Computed values

Within r2SCAN, Br on O's site in alpha-Al2O3 (R-3c) (net spin 1 μB at charge 0 and 0 μB at charge -1) (remark: one charge is never the lowest (negative U); such barriers missed their lab check, and real ones can be far lower) is found to have a classical electron capture barrier at charge 0 from the configuration coordinate diagram of 0.17 eV.
An arsenic–vacancy defect pair (AsSi–VC) in 4H-SiC (#186) (hk configuration, Si(h) and C(k) sites, total magnetic moment 1 μ_B for q = 0 and 0 μ_B for q = -1) was studied in HSE06 (remark: such barriers missed their lab check, and real ones can be far lower), where its classical electron capture barrier at charge 0 from the configuration coordinate diagram equals 0.07 eV, its Marcus barrier for electron capture in charge state 0 equals 0.02 eV and its hole capture barrier from Marcus theory (initial charge state -1) equals 1.66 eV.